Calculated properties

According to optB86b-vdW, a 6-layer stack of WSe2 in AbA BcB AbA BcB AbA BcB stacking (sites lettered from the bottom, anions in capitals) (remark: not checked against measurements; sensitive to the choice of valence shells) has an interlayer binding energy (per interface) of 24.84 meV/Å².